{"formula": "aqueous Si-O scission with H2F3⁻ as the etching species (Si(OSiH3)3-OH cluster for SiO2)", "case": "3 additional explicit water molecules, 1 M etchant, associative mechanism", "xc": "PBE0-D3(BJ)/SMD//B3LYP-D4", "remark": "this method missed its lab check", "G_rel of the reactant complex (RC) at 25 °C, with the infinitely separated reactants set to zero [kJ/mol]": 25.7}
{"formula": "amorphous SiO2 with 1.4 free OH per nm²", "case": "etch step (*O)2Si(OH)2 + H2O(g) → (*O)Si(OH)3 + *OH (H2O breaking the Si-O back bond, with a neighbouring group of the surface as the proton's relay; once the site has reacted with 1 H2O), at the Si that starts bonded to O at 1.61, O at 1.62, O at 1.63 and O at 1.63 Å, whose 1.63 Å bond breaks, 1.45 nm² cell", "xc": "r2SCAN+rVV10", "remark": "one patch of a glass that a learned potential made; one site of one small amorphous model; the surface is metastable, as it has a lower form; charges from the smooth valence density", "total QTAIM charge of the gas-derived atoms with the reaction products adsorbed [e]": -0.13}
{"formula": "the reaction (CH3)3CNH2* → (CH3)3CNH* + H* on Mo(110) precovered with 1.7 PhEt per nm²", "case": "1.75 nm² cell, PhEt: ethylbenzene", "xc": "harmonic transition-state theory on r2SCAN+rVV10//rev-vdW-DF2", "remark": "the same calculation in rev-vdW-DF2 missed its lab check on clean surfaces' barriers; the barrier may be too high, as the path starts above the reactants' lowest state; the layer rearranges into a higher form than its reference, and a lower one may exist; the search may have missed a lower arrangement of the layer; may be too fast, as any rise to the separated fragments isn't counted", "200 °C forward rate constant, log10(k/s⁻¹)": 5.0, "300 °C forward rate constant, log10(k/s⁻¹)": 6.4, "400 °C forward rate constant, log10(k/s⁻¹)": 7.4}
{"formula": "ion-pair production in the gas phase (e + TaCl2Br3 → TaCl2Br2⁺ + Br⁻ + e)", "xc": "CCSD(T)//ωB97X-D3(BJ)", "remark": "not checked against measurements", "E_th (thermochemical, 0 K) [eV]": 6.59}
{"formula": "SiF3CH3 adsorbate on the Co/Si-terminated CoSi2(110) facet", "xc": "rev-vdW-DF2", "adsorbate C–H bond length [Å]": 1.10, "adsorbate C–Si bond length [Å]": 1.83, "maximum Si-F bond length within the adsorbate [Å]": 1.60}
{"formula": "Ru", "sg": "P63/mmc", "case": "cleavage through a sheet of Pb on Ru sites in the (0001) plane, 3.95 Pb per nm² or 1 per 4 primitive cells of the plane, neutral cell, cut between atomic planes 2.13 Å apart, with Pb on the relaxed surface after cleaving", "xc": "r2SCAN", "remark": "r2SCAN probably overstates the clean faces' magnetism", "net Bader charge of lead [e]": 0.28, "nearest Pb–Ru separation [Å]": 2.877, "z(Pb) − z(topmost host atom) [Å]": 0.98}
{"formula": "otherwise clean AlN(10-10)", "case": "reaction OH* + H* → O* + H2(g) (elimination from an adsorbed fragment; the group's H leaves with the other site's H, and its O atom bonds to that site) at two bonded surface atoms (Al-OH and N-H), 1.23 nm² cell", "xc": "r2SCAN+rVV10", "d_O–N (newly formed bond, final state) [Å]": 1.55}
{"formula": "an O vacancy near the interface of amorphous SiO2 on β-Ga2O3(010)", "case": "5.8 Å into the amorphous SiO2 from interface 1, at a site bonded to 2 Si", "xc": "HISS", "remark": "one site in one model; includes a wider rearrangement of the stack; not converged with the cell's size; the same calculation in HSE06 missed its lab check", "(+2/0) charge transition level above the VBM of β-Ga2O3 [eV]": 3.06}
{"formula": "baddeleyite-type HfO2", "case": "nearest-neighbor S_O–Sr_Hf pair, charge -1, spin 1/2, on the O site with 3 Hf at a mean 2.08 Å, about C1 symmetry, nucleus: O with 3 Hf at 2.06 to 2.25 Å and 1 S at 2.33 Å, 2.33 Å from the atom with the most spin", "xc": "r2SCAN on HSE06 geometries", "remark": "this charge is never the stable one; in a test radical the isotropic part was over 25% off the all-electron value", "a_iso(¹⁷O) [MHz]": -69.4, "axial component of the ¹⁷O hyperfine tensor, (A∥ − A_iso)/2 [MHz]": -46.4}
{"formula": "intermediate of the gas-phase ligand exchange Ni(Me-amd)2 + AlH3 → NiH(Me-amd) + AlH2(Me-amd)", "case": "singlet, with both the old and the new bonds; Me-amd: N,N'-dimethylacetamidinate", "xc": "ωB97X-D3(BJ)", "remark": "spin-contaminated", "S − S(separated reactants) at 298 K and 1 bar [J/(mol K)]": -180.9, "Ni···Al separation in the additional bonding contact between the reactants [Å]": 2.46, "Mayer bond index of the additional Ni–Al bond joining the two reactants": 0.34, "Hirshfeld partial charge summed over the first reactant's atoms [e]": 0.13}
{"formula": "reaction Si3H8* + Cl* → SiH3SiH2SiH2* + HCl* on Ni/Si-terminated NiSi(111) precovered with 6.9 Cl per nm²", "case": "periodic surface cell of 1.16 square nanometres", "xc": "optB88-vdW//rev-vdW-DF2", "remark": "the same calculation in rev-vdW-DF2 missed its lab check on clean surfaces' barriers; the surface itself rearranges", "E_a of the reverse step, with the products adsorbed apart as the reference [eV]": 1.11}
{"formula": "bond-breaking step that turns adsorbed SiHF3 into adsorbed SiHF2 plus fluorine adatom on Si/Ti-terminated Ti5Si3(0001)", "xc": "RPBE//rev-vdW-DF2", "remark": "not checked against measurements; the program warned about an electronic state", "energy of reaction with all species adsorbed separately [eV]": -0.98}